{"formula": "Si: the Si(001) surface with 1 P and 1 H added, structure 9761d4", "xc": "PBEsol", "total energy change from the initial state [eV]": -0.23}